Simulation summary

OFR2 predicts that Ba₂CaTaSe₆ [C2/m] has a formation energy of -1.50 eV per atom. LAK predicts that ordered In₀.₅Ga₀.₅As₀.₅P₀.₅ [P-4m2] (remark: doubtful: it includes the strain energy of another functional's geometry) has a formation energy of -0.45 eV per atom. MS-B86bl gives MnFe₂Al [Fm-3m] (remark: not the ground state) a formation energy of -0.20 eV per atom. RPA@r2SCAN predicts that La2CoSi [R3m] has a formation energy of -0.37 eV per atom.